DFT results

r²SCAN+rVV10 gives a single Ir adatom at a B step (with a triangular microfacet) of fcc Co(111) (remark: this method missed its lab check on metal adatoms; the adatom is metastable, as it's lower once it enters or rearranges the surface) a step-foot adsorption energy, E_ads = E(slab+atom) − E(slab) − E(atom) of -6.971 eV.